First-principles data

Mn2PdO6 (space group P-31m) / r²SCAN+U+rVV10 / average Bader volume per Mn atom 6.9 Å3 / average Bader volume per Pd atom 11.2 Å3 / average Bader volume per O atom 11.9 Å3
DyCu(TeO3)2Cl (space group P21/c) / r²SCAN+U / average Bader volume per Dy atom 13.0 Å3 / average Bader volume per Cu atom 10.7 Å3 / average Bader volume per Te atom 20.6 Å3 / average Bader volume per Cl atom 32.3 Å3 / average Bader volume per O atom 14.1 Å3
BaPtBi3 (space group Pmn2_1, #31) / r²SCAN+rVV10 / average Bader volume per Ba atom 27.7 Å3 / average Bader volume per Pt atom 26.9 Å3 / average Bader volume per Bi atom 33.1 Å3
Rb2CuCl4 (space group Cmce) / r²SCAN+U+rVV10 / average Bader volume per Rb atom 27.8 Å3 / average Bader volume per Cu atom 10.6 Å3 / average Bader volume per Cl atom 30.6 Å3
Co8PdS8 (space group Fm-3m, #225) / r2SCAN / average Bader volume per Co atom 10.7 Å3 / average Bader volume per Pd atom 15.7 Å3 / average Bader volume per S atom 18.0 Å3
Zr5Sn3B (space group P6_3/mcm, #193) / r2SCAN / average Bader volume per Zr atom 16.0 Å3 / average Bader volume per Sn atom 29.5 Å3 / average Bader volume per B atom 15.7 Å3
La3Rh2Zn2Si4 (space group Immm) / r2SCAN / average Bader volume per La atom 22.0 Å3 / average Bader volume per Rh atom 19.3 Å3 / average Bader volume per Zn atom 19.0 Å3 / average Bader volume per Si atom 19.2 Å3
CoPdAu (space group P4/nmm, #129) / r2SCAN / average Bader volume per Co atom 10.8 Å3 / average Bader volume per Pd atom 15.6 Å3 / average Bader volume per Au atom 17.6 Å3